Task: estimate the hybrid DFT (HSE06) result for Ba3CaH4N4 in I4mm (remark: doubtful: it includes the strain energy of another functional's geometry).
Answer: excess enthalpy over a mechanical mixture of I4mm BaHN and I4mm CaHN 42.28 meV/atom